Simulation summary

We ran DFT-PBEsol on CdMg3O4 [Amm2] and found that its electron effective mass m* is 0.31 m_e.

When Al$_2$PAs [R3m, #160] is calculated with RPBE, the electron effective mass m* is 0.33 m_e.

When InScO$_3$ [R-3, #148] is calculated with r2SCAN+rVV10, the electron effective mass m* is 0.45 m_e.

When GaScF$_6$ [R-3, #148] is calculated with PW91, the electron effective mass m* is 1.07 m_e.